{"compound": "the gas-phase ion-pair formation e⁻ + Ge(OH)(OtBu) → Ge(OtBu)⁺ + OH⁻ + e⁻", "method": "PBE0-D3(BJ)//ωB97X-D3(BJ)", "remark": "not checked against measurements", "thermochemical onset at 0 K [eV]": 9.00}
{"compound": "gas-phase dissociative ionization e⁻ + InH2(OMe) → InH2 + OCH3⁺ (rearranged) + 2 e⁻", "method": "PBE0-D3(BJ)//ωB97X-D3(BJ)", "remark": "not checked against measurements", "thermochemical onset at 0 K [eV]": 10.49}
{"compound": "appearance of W⁺ from gas-phase WF under electron impact (co-products: F + 2 e⁻)", "method": "CCSD(T)//ωB97X-D3(BJ)", "remark": "not checked against measurements; includes a large, rough spin-orbit shift", "thermochemical onset at 0 K [eV]": 12.98}
{"compound": "gas-phase DEA reaction SiHCl2I + e⁻ → SiCl2I⁻ + H", "method": "PBE0-D3(BJ)//ωB97X-D3(BJ)", "remark": "not checked against measurements", "thermochemical onset at 0 K [eV]": 0.61}